Calculated properties

Crystal & System & Theory & Remark & Result \\
\hline
(101)-oriented α-cristobalite SiO$_{2}$ with a single-silanol surface concentration of 4.9 × 10¹⁴ cm⁻² & C atom (in C9H24N3Zr; bonded to 3 H and N; 3.3 Å above the adsorbate-free surface's top heavy atom) of the adsorbed product of the step O-H* + Zr(NEtMe)4 → O-Zr(NEtMe)3* + HNEtMe, coverage 0.61 × 10¹⁴ cm⁻² & PBEsol ΔSCF on r²SCAN+rVV10 geometries & not checked against measurements; the product may have lower forms & ΔE$_{B}$(C 1s) referenced to the mean of 4 C atoms bonded to 3 H and N in gas-phase TEMAZ 0.29 eV \\
amorphous HfO2 with 6.7 OH per nm² & C atom (in C6H17HfN2O; bonded to 3 H and C; one of 2 alike) of the adsorbed product of the step O-Hf(NEtMe)3* + H2O → O-Hf(NEtMe)2(OH)* + HNEtMe (earlier: Hf(NEtMe)4 binds at O-H and loses NEtMe as HNEtMe), coverage 0.84 per nm² & r²SCAN ΔSCF on r²SCAN+rVV10 geometries & not checked against measurements; one small patch, and a learned potential made the glass; the product may have lower forms & shift in C 1s binding energy from that of C bonded to 3 H and another C in tetrakis(ethylmethylamino)hafnium vapour -0.97 eV; initial-state C 1s CLS vs. C bonded to 3 H and C in gas-phase Hf(NEtMe)4 -0.28 eV; C 1s CLS final-state contribution (ref. C bonded to 3 H and C, gaseous Hf(NEtMe)4) -0.69 eV \\